First-principles data

PBEsol+DMFT gives ZrTaNb₂ in Fm-3m a largest lasting moment of a d shell in the paramagnet of 0.207 μB, a largest instantaneous moment of a d shell of 1.769 μB and a mass enhancement of the quasiparticles of 1.085.